Formula & Case & Theory & Remark & Energy to desorb the etch product [eV] \\
\hline
a-HfF4 & reaction Hf(Me2amd)2* + 2 F* → Hf vacancy + HfF2(Me2amd)2(g) (Me2amd = N,N'-dimethylacetamidinate) at a top Hf atom (originally bonded to 6 F), 1.39 nm² cell & HSE06-D3(BJ)//r2SCAN+rVV10 & not checked against measurements; a state may be metastable; one site of one small amorphous model & 3.22 \\
LaCl3(10-10) & reaction La(Me2amd)* + 2 Cl* → La vacancy + LaCl2(Me2amd)(g) (Me2amd = N,N'-dimethylacetamidinate) at a top La atom (originally bonded to 8 Cl), 1.96 nm² cell & r2SCAN+rVV10 & not checked against measurements & 4.56 \\
fluorinated α-Al2O3(0001), with 10.2 F per nm² & reaction Al(NH2)3* → Al vacancy + Al(NH2)3(g) at a top Al atom (originally bonded to 3 F and 3 O), in a rebuilt form of the surface, 1.37 nm² cell & RPBE//r2SCAN+rVV10 & not checked against measurements; the surface has many rebuilt forms, and lower ones may exist & 4.38 \\
fluorinated Y2O3(111) surface of the bixbyite phase at a F coverage of 3.1 nm⁻² & reaction YH2* + F* → Y vacancy + YH2F(g) at a top Y atom (originally bonded to 3 O and 3 F), 1.94 nm² cell & RPBE//r2SCAN+rVV10 & not checked against measurements & 6.38 \\
β-ZrF4(100) with one added ZrF4 unit & reaction Zr(CF3COO)4* → Zr(CF3COO)4(g) at the added Zr atom (originally bonded to 6 F), 1.54 nm² cell & RPBE//r2SCAN+rVV10 & not checked against measurements; a state may be metastable & -0.27 \\
m-ZrO2(-111) fluorinated to 18.0 F per nm² & reaction Zr(OiPr)* + 3 F* → Zr vacancy + ZrF3(OiPr)(g) at a top Zr atom (originally bonded to 6 F; already out on the surface, 6.4 Å from its lattice site), in a rebuilt form of the surface, 1.33 nm² cell & rev-vdW-DF2//r2SCAN+rVV10 & not checked against measurements; includes a rearrangement of the surface; the surface has many rebuilt forms, and lower ones may exist; the surface is metastable, as it has a lower form & 1.92 \\
(01-12) InF3 surface & reaction In(dmae)3* → In vacancy + In(dmae)3(g) (dmae = 2-dimethylaminoethoxide) at a top In atom (originally bonded to 6 F), 1.17 nm² cell & ωB97M-V//r2SCAN+rVV10 & not checked against measurements; crowded by its periodic images & 5.07 \\
FeCl2(10-14) & reaction Fe(py)2* + 2 Cl* → Fe vacancy + FeCl2(py)2(g) (py = pyridine) at a top Fe atom (originally bonded to 5 Cl), 1.50 nm² cell & RPBE//r2SCAN+rVV10 & not checked against measurements; includes a rearrangement of the surface; its electronic state is in doubt; the vacancy's form may be peculiar to r2SCAN+rVV10 & -0.87 \\
(110) CuCl surface & reaction Cu(py)2* + Cl* → Cu vacancy + CuCl(py)2(g) (py = pyridine) at a top Cu atom (originally bonded to 3 Cl), 1.60 nm² cell & RPBE//r2SCAN+rVV10 & not checked against measurements; the whole slab distorted, so it may not be the real surface & -0.16 \\
GaF3(01-12) with an extra GaF3 formula unit & reaction Ga(OCH3)2* + F* → GaF(OCH3)2(g) at the added Ga atom (originally bonded to 6 F), 2.01 nm² cell & r2SCAN+rVV10 & not checked against measurements & 4.05 \\
(001) SnF4 surface & reaction Sn(tfac)* + 3 F* → Sn vacancy + SnF3(tfac)(g) (tfac = trifluoroacetylacetonate) at a top Sn atom (originally bonded to 6 F), 1.65 nm² cell & HSE06-D3(BJ)//r2SCAN+rVV10 & not checked against measurements & 3.93 \\
NiF2(110) & reaction Ni(C2H5)2* → Ni vacancy + Ni(C2H5)2(g) at a top Ni atom (originally bonded to 5 F), 1.20 nm² cell & HSE06-D3(BJ)//r2SCAN+rVV10 & not checked against measurements; electrons also move or pair & 2.01 \\
chlorinated monoclinic HfO2(-111), with 9.2 Cl per nm² & reaction Hf(dmae)3* + Cl* → Hf vacancy + HfCl(dmae)3(g) (dmae = 2-dimethylaminoethoxide) at a top Hf atom (originally bonded to 4 O and 3 Cl), 1.31 nm² cell & r2SCAN+rVV10 & not checked against measurements; includes the strain of a crowded layer; may include a rearrangement of the surface & 2.32 \\
ZnF2(110) with one added ZnF2 unit & reaction Zn(Me2amd)2* → Zn(Me2amd)2(g) (Me2amd = N,N'-dimethylacetamidinate) at the added Zn atom (originally bonded to 5 F), 1.65 nm² cell & ωB97M-V//r2SCAN+rVV10 & not checked against measurements & 3.30 \\
fivefold site of ScF3(100) & reaction Sc(SCH3)3* → Sc vacancy + Sc(SCH3)3(g) at a top Sc atom (originally bonded to 5 F), 1.62 nm² cell & HSE06-D3(BJ)//r2SCAN+rVV10 & not checked against measurements; a state may be metastable; includes a rearrangement of the surface; the vacancy's form may be peculiar to r2SCAN+rVV10 & 6.30 \\
α-phase PdCl2(110) & reaction Pd(DME)* + 2 Cl* → Pd vacancy + PdCl2(DME)(g) (DME = 1,2-dimethoxyethane) at a top Pd atom (originally bonded to 4 Cl), 1.55 nm² cell & r2SCAN+rVV10 & not checked against measurements; a state may be metastable & 3.17 \\